Calculated properties

With r2SCAN, we obtain for MgSiO3 post-perovskite (space group Cmcm) (+2.25% shear strain between [010] and [100]) a lowest zone-centre optic mode frequency (negative when imaginary) of 204.3 cm⁻¹.
With r2SCAN, we obtain for Zr3S2Se4 (space group P-3m1, #164) (at the lattice parameters of Pt3S2Se4) an electronic density of states near the Fermi level (within about 0.2 eV) of 0.143 states/eV per atom.
Calculations on Mg2ZnO3 (space group Immm) (+0.8% uniaxial strain along [001]) with rigid-ion Morse (force field) yield a mean atomic volume of 9.4 Å3/atom.
Calculations on PSCl (space group P3m1, #156) with PET-MAD-S 1.6+D3(BJ) (machine-learned potential) (remark: without LO-TO splitting) yield a highest-frequency Γ mode without LO–TO splitting of 439 cm⁻¹.
With GFN1-xTB (tight binding), we obtain for Bi3InSe3Te3 (space group R3m, #160) a lowest zone-centre optic mode frequency (negative when imaginary) of 10.89 cm⁻¹.
Calculations on gallium selenide (GaSe) (space group C2/m, #12) with vdW-DF2 yield an E_f of -0.57 eV atom⁻¹. In experiments on GaSe (phase not stated), the formation enthalpy is -145 kJ/mol, or -0.7514 eV/atom (single crystal, 298.15 K, combustion and synthesis calorimetry).
With r2SCAN, we obtain for Be4Se3O (space group P-43m, #215) a mass per unit volume of 4.234 g/cm³, a mean NN distance of 1.948 Å, a lattice parameter along the a axis of 4.839 Å, an avg. distance from Se to its 4 NNs of 2.218 Å and an avg. distance from O to its 4 NNs of 1.786 Å.
With PBEsol, we obtain for PbHg3SeTe3 (space group R3m, #160) a mean atomic volume of 35.5 Å3/atom.
Calculations on CdAl4As4Te (space group R3m) with PET-OMAD-S (machine-learned potential) yield a mean atomic volume of 24.8 Å3/atom.
With HSE06, we obtain for the Ta-Mo compound Ta4Mo (space group R-3m, #166) (+0.75% uniaxial deformation along [11-20]) a calculated bandgap of 0.00 eV.
With HSE06, we obtain for magnesium zinc sulfide (MgZn2S3) (space group P3m1, #156) (-0.5% biaxial strain parallel to (0001)) a calculated bandgap of 3.45 eV.
Calculations on ordered AlP0.5As0.5 (space group P3m1, #156) (under uniaxial strain of +3% in the [0001] direction, other dimensions fixed) with r2SCAN yield a strain energy per atom of 10.19 meV per atom and a tension-positive uniaxial stress of 4.938 GPa.
Calculations on InGaB3P5 (space group Cm, #8) with MACE-MPA-0 (machine-learned potential) yield a Voigt–Reuss–Hill shear modulus of 44.71 GPa, an isotropic Young's modulus in the Voigt–Reuss–Hill (VRH) scheme of 115.8 GPa, an isotropic Poisson ratio (VRH) of 0.295, an empirically estimated Vickers hardness of 6.752 GPa, a longitudinal wave velocity of the polycrystalline aggregate of 6.199 km/s and a vt (polycrystal) of 3.343 km/s.
With PBEsol, we obtain for Cs2MgICl3 (space group Immm, #71) an E_f of -1.84 eV atom⁻¹.
Calculations on MgZrRuCu (space group P4mm) with PBEsol yield a lowest zone-centre optic mode frequency (negative when imaginary) of 129.0 cm⁻¹, a ρab (phonon-limited, 300 K) of 28.50 μΩ cm, a phonon-limited resistivity along the c axis at room temperature of 23.32 μΩ cm, a total EPC strength λ of 0.432 and an electronic MFP λe (T = 300 K) of 5.003 nm.
Calculations on potassium rhodium sulfide (KRhS2) (space group R-3m, #166) with PBEsol (remark: doubtful) yield a static dielectric constant κ of 12.3.
Calculations on the Ag-Y-Al compound AgYAl4 (space group Immm, #71) with WC yield an electronic density of states near the Fermi level (within about 0.2 eV) of 0.404 states/eV per atom.
Calculations on indium tin sulfide (In2SnS5) (space group P1, #1) with r2SCAN yield an E_f of -0.55 eV atom⁻¹.
With SevenNet-l3i5 (machine-learned potential), we obtain for niobium molybdenum oxide (Nb2MoO8) (space group P1, #1) (+0.8% biaxial strain parallel to (001)) a strain energy per atom of 1.014 meV per atom and a mean in-plane stress σ∥ (positive = tensile) of 1.345 GPa.
With PBEsol, we obtain for PNO (space group I2_12_12_1, #24) a lowest zone-centre optic mode frequency (negative when imaginary) of 214.9 cm⁻¹, a direction-averaged lattice contribution to the thermal conductivity at room temperature of 47.23 W/(m K) and a Tr(κL)/3 at room temperature with zero isotopic mass variance of 47.28 W/(m K).
With PBEsol, we obtain for Sr2HgO3 (space group R-3m) an E_f of -2.10 eV atom⁻¹.
With TASK, we obtain for AlB3N4 (space group P-43m) (+1.5% uniaxial strain along [111]) a calculated bandgap of 4.67 eV.
With PBEsol, we obtain for Ba4As2HBr (space group R-3m) (+1.5% biaxial strain in the (0001) plane) (remark: doubtful) an average electronic part of the relative permittivity of 7.222 and a directionally averaged long-wavelength refractive index of 2.687.
With HSE06, we obtain for CGe7 (space group Pmm2, #25) a mean atomic volume of 19.8 Å3/atom.
Calculations on titanium indium boride (Ti2InB6) (space group R-3m, #166) with PBEsol yield an electronic density of states near the Fermi level (within about 0.2 eV) of 0.203 states/eV per atom, a Voigt–Reuss–Hill shear modulus of 170.8 GPa, an isotropic Young's modulus in the Voigt–Reuss–Hill (VRH) scheme of 407.9 GPa, an elastic stiffness constant C11 of 522.7 GPa, an elastic stiffness constant C12 of 117.5 GPa and an elastic stiffness constant C13 of 93.50 GPa.
With MACE-MPA-0+D3(BJ) (machine-learned potential), we obtain for zirconium titanium platinum silicide (ZrTiPt2Si2) (space group P-4m2, #115) (remark: without LO-TO splitting) a highest-frequency Γ mode without LO–TO splitting of 336 cm⁻¹.
Calculations on Al3NP2 (space group Imm2, #44) (at 20 gigapascals) with r2SCAN yield a calculated direct band gap of 0.177 eV.
With r2SCAN, we obtain for Lu2BiSbO6 (space group R3, #146) (-1% biaxial strain parallel to (0001)) a static dielectric constant κ of 10.2.
With rMGGAC, we obtain for BiSeO (space group I4/mmm, #139) a directionally averaged hole effective mass (harmonic mean) of 0.371 m_e.
Calculations on the Mg-Au-Ga compound Mg4Au3Ga (space group P4/mmm, #123) with r2SCAN yield a mean atomic volume of 17.8 Å3/atom.
With HSE06, we obtain for the Ta-Pt-Pd compound Ta2PtPd (space group Cmmm, #65) (+1% biaxial strain parallel to (001)) (remark: doubtful) a strain energy per atom of 5.051 meV per atom.
With PBEsol, we obtain for the Cu-In compound Cu2In (space group Cmcm, #63) (+1% biaxial strain parallel to (001)) an electronic density of states near the Fermi level (within about 0.2 eV) of 0.279 states/eV per atom, a strain energy per atom of 0.798 meV per atom and a mean in-plane stress σ∥ (positive = tensile) of 0.982 GPa.